Compound, Space group, Case, Theory, Remark, Result
LuPd2Si2, #139, at the r2SCAN equilibrium geometry, PBEsol + Boltzmann transport with a constant mean free path, the same calculation in r2SCAN missed its lab check, "weak-field ordinary Hall coefficient at 295 K with the magnetic field along the a axis 1.45 ×10⁻¹⁰ m³/C; low-field ordinary Hall coefficient R_H at 295 K for B ∥ c -0.853 ×10⁻¹⁰ m³/C; orientation-averaged normal Hall coefficient at 295 K (low field, negative for n-type conduction) 0.681 ×10⁻¹⁰ m³/C"
AlMe2Cl on the (0001) face of bare Re, -, "non-dissociative adsorption, θ = 0.95 nm⁻²", vdW-DF2, "at best metastable, as a reacted form is lower in r2SCAN+rVV10", shortest Cl-Re bond length between adsorbate and surface 2.69 Å
rutile GeO2, -, "Sb_Ge center, +1 charge state, 1 × 10²⁰ defects per cm³, excluding scattering by free carriers, isotropic average", r²SCAN + T-matrix and Boltzmann transport, this method missed its lab check on dopants that give free carriers; the defect's scattering is probably a little low, phonon thermal conductivity at room temperature with defect-induced force-constant changes but no mass difference 51.3 W/m-K
substitutional chlorine impurity (Cl_O) in amorphous In-Ga-Zn-O of composition In:Ga:Zn = 3:2:1, -, "host O site with Ga/Zn/In/In neighbours originally at 1.89/1.94/2.18/2.49 Å, E_F at CB minimum, w.r.t. ½Cl2 and ½O2", r²SCAN, a learned potential made the glass; not checked against measurements; one site in one model; in a larger cell the conduction band may take its electrons, formation energy in charge state -1 4.76 eV
conversion of MoNCl2* and H* to MoNCl* and HCl* on the mixed Mo–N termination of β-Mo2N(001), -, -, rev-vdW-DF2, "this method missed its lab check; probably too high; no saddle, and the path may rise further", E_max(proposed path) − ΣE(separately adsorbed reactants) 2.43 eV
bare Ru(0001), -, "reaction [C4H7O]* + Ru(tmm)(CO)3 → [C4H7O]Ru(tmm)(CO)2* + CO (Ru(tmm)(CO)3 = tricarbonyl(trimethylenemethane)ruthenium) at a full inhibitor layer of butanal (bound by butanal → C4H7O* + ½ H2; 3.8 per nm²), less one molecule per cell,, 1.57 nm² cell", optB88-vdW//r²SCAN+rVV10, not checked against measurements, "reaction energy before product desorption, relative to the separated reactants -1.11 eV"
GeO2 on Ge(001) (model 2), -, mean line of the regular Ge atoms inside the Ge in a stack, PBEsol ΔSCF on HSE06 geometries, one small model of the interface, "difference of the Ge 2p binding energy from that of gaseous GeH4 (the solid's counted from the valence band maximum of Ge, and the gas's from the vacuum level) -7.23 eV"
"In,Nb-codoped polar orthorhombic ZrO2 (Pca2₁) with 3.12% In and 3.12% Nb on the cation sites", -, "unstressed, one Zr30InNbO64 special quasi-random structure, single-domain, long axis labelled 1, positive 3 along the polarization relative to the fluorite parent phase", r²SCAN+rVV10, -, clamped-ion piezoelectric stress constant e33 0.66 C m⁻²; ionic contribution to the piezoelectric coefficient e33 -2.34 C m⁻²; clamped-ion elastic modulus C33 422 GPa
bare Cu(100) surface, -, "ordered monolayer of the phosphonic acid C8H19O3P (R-PO(OH)2 → RPO3* + H2, R = octyl), molecular coverage 5.26 nm⁻², 2 per periodic cell", r²SCAN+rVV10 on rev-vdW-DF2 geometries, not checked against measurements, "average reaction energy per adsorbate (uncoated surface and gas as reference, negative = favourable) -1.36 eV; work function of the surface without the monolayer 4.66 eV"
"Al-substituted rutile TiO2 with interstitial hydrogen (8-f.u. supercell, 2 Al_Ti, 2 H_i)", -, "most stable of the configurations tested, unstressed P1 structure, axes as in ideal rutile with a ≤ b", PBEsol on r²SCAN+rVV10 geometries, this method missed its lab check, ε_∞ along a 5.60; high-frequency relative permittivity ε_∞ in the b direction 5.70; ε_∞ along c 6.68
"hydroxylated monoclinic ZrO2(-111), with 4.5 bridging OH per nm², carrying the product of O-H* + MoO2Cl2 → O-MoO2Cl* + HCl", -, "reaction MoO2Cl* + H2 → MoHO2* + HCl, 1.33 nm² supercell, gas pressure 10 Pa", transition-state theory on ωB97M-V//r²SCAN+rVV10, not checked against measurements; the precursor's own reaction is doubtful, "k_B T² d ln k/dT for the reaction from the adsorbed state at 250 °C 1.77 eV; log10 of the first-order rate constant for reaction of the adsorbed species, in s⁻¹, at 250 °C -5.4; log10 of the reverse rate constant in s⁻¹ at 250 °C 8.8; log10 of the reaction probability per surface collision at 250 °C -18.3"
gaseous WO2H(OiPr), -, name: hydrido(isopropoxo)dioxotungsten, r²SCAN-D4//ωB97X-D3(BJ), not checked against measurements, vertical ionization potential 10.43 eV; adiabatic ionisation energy 10.17 eV; electron affinity (vertical) 0.42 eV; adiabatic electron affinity EA_ad 1.03 eV; VDE (anion) 1.99 eV
dissociative electron attachment to gas-phase GaCl(AsH3) producing GaCl⁻ and AsH3, -, -, CCSD(T)//ωB97X-D3(BJ), not checked against measurements, 0 K thermochemical threshold energy -0.11 eV
aqueous [MoO2(C2H5O2)(OH)(H2O)], -, "distorted octahedral, singlet, ligand bound by 1 alcohol O and 1 alcohol OH, protonated at coordinated alcohol O; ligand, in any protonation state: ethylene glycol", B3LYP-D4/C-PCM with no outer waters, -, highest harmonic vibrational frequency 3832 1/cm
AlOF in amorphous form, -, "reaction Al(HCOO)* + F* + HCOOH(g) → Al(HCOO)2* + HF(g) at a top Al atom (originally bonded to 4 F and 2 O), for a reconstructed variant of the surface, lateral cell area 1.39 nm²", RPBE//r²SCAN+rVV10, not checked against measurements; a state may be metastable; one site of one small amorphous model, reaction energy ΔE for taking up the ligand 0.69 eV
AlN(0001) with three NH2 and one NH3 per four surface Al atoms, -, "reaction N-H* + Mo(NtBu)2(NMe2)2 → N-Mo(NtBu)(NHtBu)(NMe2)2* (Mo(NtBu)2(NMe2)2 = bis(tert-butylimido)bis(dimethylamido)molybdenum), cell footprint 1.00 nm²", optB88-vdW//r²SCAN+rVV10, not checked against measurements; the polar slab has an unscreened field, "reaction energy with the products still adsorbed and the surface annealed, referenced to the separated reactants 0.32 eV"